| Crystal | Symmetry | Case | Method | Remark | Result |
|---|---|---|---|---|---|
| BaPdCu5P2 | P4/mmm | O substituting for P, 1 in 8 | r2SCAN meta-GGA | doubtful | ΔE_sub -0.19 eV |
| YAu4Sn | No. 123 | - | DFT-LDA | - | average DOS within approximately ±0.2 eV of the Fermi level 0.355 states/eV per atom |
| Ag2Al | No. 129 | (100) facet, slab thickness = 7.1 Å | PET-OMat-S (machine-learned potential) | - | E_surf 0.90 J/m² |
| Y2GeMoO8 | No. 82 | Si replacing Ge (Si(Ge)), 1 of 4 replaced | r2SCAN meta-GGA | - | ΔE_sub -3.19 eV |